Sr₂CuN₂O₈ [C2/m] by PBEsol (remark: doubtful: two programs disagree under PBEsol) → magnetization M 0.08 μB/atom
In₂PbFeCl₆ [R3̄], -1.6% uniaxial strain along [11-20] by HSE06 → magnetization M 0.40 μB/atom
Hf₅Ga₄ [P6₃/mcm] by PBEsol → lowest zone-center optical phonon frequency (negative if imaginary) 44.77 cm^-1
L10 VRh, +2% uniaxial strain along [100] by HSE06 → theoretical band gap 0.00 eV
SnBrI [Pnma] by rVV10 → volume 34.7 Å³/atom
sodium chromate (Na₂CrO₄) [R3̄], +1% biaxial strain in the (0001) plane by PET-OMat-S (machine-learned potential) → E_strained − E_unstrained 0.312 meV atom⁻¹, mean in-plane stress (negative in compression) 0.299 GPa
CaSc2O4 [Pnma], +1.8% shear strain between [100] and [010] by MN12-SX → theoretical lowest direct bandgap 5.473 eV
Hf₄InC₃ [P6₃/mmc] by HSE06 (remark: doubtful: it includes the strain energy of another functional's geometry) → heat of formation -1.00 eV atom⁻¹
Mn₇Sn [I4/mmm] by PBEsol (remark: not the ground state; doubtful) → elastic stiffness c13 136.0 GPa, elastic stiffness c33 244.9 GPa, elastic stiffness c44 132.0 GPa, largest atomic spin magnetic moment 2.297 Bohr magnetons, Poisson's ratio νH in the Hill approximation 0.270, vL (polycrystal) 5.788 km s⁻¹
tetragonal strontium nickel tungstate, +1% uniaxial strain along [001] by r2SCAN → magnetization M 0.20 μB/atom
CdAl₂Te₄ [P4̄2m] by HSE06 → incompressibility 33 GPa
magnesium indium oxide (MgIn₂O₄) [Cmce] by PBEsol → volume 12.3 Å³/atom
Nb₈Co [I4/mmm] by PBEsol → volume 16.6 Å³/atom
Mg₂CdHg₃O₆ [C2/m] by HSE06 → electron effective mass m* 0.45 m_e
Co₃AlCu₂ [Amm2] by EAM (force field) → GH 39.38 GPa, E_VRH 104.6 GPa, Poisson's ratio νH in the Hill approximation 0.328, vL (polycrystal) 4.527 km s⁻¹, transverse elastic wave velocity in the polycrystal 2.290 km s⁻¹, θD from the mean sound velocity 332.1 K
V3Al [Pm-3n], +1.5% biaxial strain in the (001) plane by BEEF-vdW → volume 14.0 Å³/atom
Ru₂In₃Pb [Fmmm] by r2SCAN → volume 21.6 Å³/atom
Cs2RuCl5Br [I4mm], -0.75% uniaxial strain along [100] by PBEsol → volume 29.3 Å³/atom
Ag₅Al₄ [P6₃/mcm] by SCAN+rVV10 (remark: doubtful: it includes the strain energy of another functional's geometry) → heat of formation -0.05 eV atom⁻¹
HfCoPdIn [P4₂/mmc] by LDA (remark: doubtful: it includes the strain energy of another functional's geometry) → total energy with respect to the F4̄3m-ordered phase -11.54 meV atom⁻¹
In₅P₂As₂Sb [C2] by PBEsol+D3 (remark: doubtful: it includes the strain energy of another functional's geometry) → heat of formation -0.17 eV atom⁻¹
MgAl₂Se₂S₂ [C2] by LDA → volume 22.4 Å³/atom
MnFe₆Ge [P6̄m2], +1.2% uniaxial strain along [11-20] by PBEsol (remark: doubtful) → magnetization M 0.75 μB/atom
C₁₂F₈N₄S₂ [C2/m] by rVV10 → volume 12.6 Å³/atom
magnesium pyrovanadate (Mg₂V₂O₇) [P1̄], +0.5% uniaxial strain along [010] by HSE06 → maximum distance from V to its first-shell neighbors 1.804 angstrom, mean lateral strain ε_lat -0.120 %
SrSc₂HfO₆ [P4/mmm] by HSEsol → theoretical band gap 2.81 eV
MnFePt4Ga2 [P4/mmm] by PBEsol+SOC → magnetization M 0.92 μB/atom
ZrNiGe [P4/nmm], at 5 GPa by r2SCAN → unit cell dimension a 3.798 angstrom, cell parameter along the c axis 6.370 angstrom, density 8.045 g cm⁻³, ⟨dNN⟩ 2.532 angstrom, shortest Ge–X distance (X in the first shell) 2.427 angstrom, maximum distance from Ge to its first-shell neighbors 2.788 angstrom
Pd5Ag2As [I4/mmm], -1.5% biaxial strain in the (110) plane by r2SCAN → ε⊥ (normal to the (110) plane) 2.715 %
Fe₂TeSe₆ [P4₂/mnm] by PBEsol → heat of formation -0.02 eV atom⁻¹
MnCu5 [Cmmm], on the lattice of MnNi5 by PBEsol+DMFT → theoretical band gap 0.00 eV
zinc blende beryllium sulfide, -1.5% biaxial strain in the (111) plane by HSE06 → theoretical band gap 3.95 eV [measured: unstrained BeS (F-43m): band gap = 5.5 eV]